PBE gives TaGeC2 (P3m1) (on the lattice of TaSiC2) (remark: doubtful) a DOS near E_F (about ±0.4 eV) of 0.180 states/eV per atom. PET-OMAD-S (machine-learned potential) gives Hf3Sn3N8 (P-6, No. 174) (remark: without LO-TO splitting) a maximum zone-center phonon frequency (no LO-TO splitting) of 793 cm-1. PBEsol gives Fe2PtNi9 (P4/mmm) (+3% biaxial strain in the (100) plane) a cell length c of 10.85 Å, a density ρ of 10.32 g/cc, a mean NN distance of 2.449 Å, a shortest Ni nearest-neighbour distance of 2.419 Å, a maximum distance from Ni to its first-shell neighbors of 2.650 Å and an out-of-plane strain normal to (100) of -3.656 %. PBEsol predicts that YSc2In2N5 (I4mm, No. 107) has a formation enthalpy of -1.10 eV/atom. HSE06@PBE predicts that Ge2SbAsTe5 (P3m1, No. 156) (+1.5% biaxial strain parallel to (0001), zero out-of-plane strain) has a theoretical direct gap E_g,dir of 0.599 eV. PBE predicts that TiZr2TaSi4 (Pmm2, No. 25) has a formation enthalpy of -0.45 eV/atom. PBEsol gives NaInSe2 (R-3m) (+2.4% uniaxial strain along [1-100], other dimensions held) a mean NN distance of 2.830 Å, a shortest Na nearest-neighbour distance of 3.028 Å and a maximum distance from Na to its first-shell neighbors of 3.050 Å. LDA predicts that D023-ZrGa3 has a volume of 16.3 Å³/atom.